Computed values

Ag2PO3F (C2/c), (100) slab, outermost layer O (out of OF), subsurface P, O, F (out of OF) and Ag, from the bulk band edges
functional: HSE
ionization potential: 8.27 eV

In2SbP (I-42d), (101) slab, outermost layer a half-occupied layer of Sb, subsurface In, from the bulk band edges
functional: HSE
ionization potential: 4.76 eV

Li8Bi2PdO10 (C2/m), (20-5) surface, ending in Li8Bi2PdO10 over Li8Bi2PdO10, from the bulk band edges
functional: r²SCAN
ionization potential: 5.45 eV

RbCuO2 (Cmcm), (010) slab, outermost layer Rb, subsurface 2 O, from the bulk band edges
functional: r²SCAN
ionization potential: 3.18 eV

In7GaO12 (C2/c), (110) slab, outermost layer InO2, subsurface In2O2, from the bulk band edges
functional: HSE
ionization potential: 6.91 eV

SnGe2Si (I-42d), (101) slab, outermost layer Ge, subsurface Sn, from the bulk band edges
functional: r²SCAN
ionization potential: 4.43 eV

Ba2Hf3O8 (C2/m), (31-1) slab, outermost layer O, subsurface O and Hf, from the bulk band edges
functional: HSE
ionization potential: 6.88 eV

BeCdSi2As4 (I-4), (100) slab, outermost layer 2 As, subsurface BeCdSi2, from the bulk band edges
functional: HSE
ionization potential: 5.34 eV